{"formula": "low-density amorphous InGaZnO₄ (4.75 g/cm³)", "case": "O atom (bonded to 1 Ga and 2 Zn at 1.78 to 1.97 Å), sample 1, generated by quenching, no defect introduced", "xc": "r²SCAN", "remark": "such values missed their lab check; a learned potential made the glass", "oxygen-17 quadrupolar coupling C_Q [MHz]": 5.52, "electric field gradient asymmetry parameter": 0.47}